SrPbSe2 (P4/mmm) by PET-OMAD-S (machine-learned potential) (remark: without LO-TO splitting) → maximum zone-center phonon frequency (no LO-TO splitting) 151 cm^-1